{"formula": "α-quartz SiO2", "sg": "#154", "case": "C_O, charge -1, spin 1/2, about C1 symmetry, nucleus: O with 2 Si at 1.59 to 1.64 Å, 2.81 Å from the atom with the most spin", "xc": "HSE06", "¹⁷O principal hyperfine coupling constant (smallest in magnitude) [MHz]": -4.51, "intermediate-magnitude principal value of the ¹⁷O hyperfine tensor [MHz]": -4.93, "principal component of A(¹⁷O) with the largest absolute value [MHz]": -8.24, "A_iso^core(¹⁷O) [MHz]": 0.53}
{"formula": "monoclinic HfO2", "sg": "#14", "case": "Ru_Hf, charge +2, spin 1, about C1 symmetry, nucleus: O with 1 Ru at 2.11 Å, 3 Hf at 2.21 to 2.29 Å and 2 O at 2.38 to 2.39 Å, 2.11 Å from the atom with the most spin", "xc": "HSE06", "¹⁷O principal hyperfine coupling constant (smallest in magnitude) [MHz]": -1.51, "intermediate-magnitude principal value of the ¹⁷O hyperfine tensor [MHz]": -3.92, "principal component of A(¹⁷O) with the largest absolute value [MHz]": 14.1, "A_iso^core(¹⁷O) [MHz]": -3.58}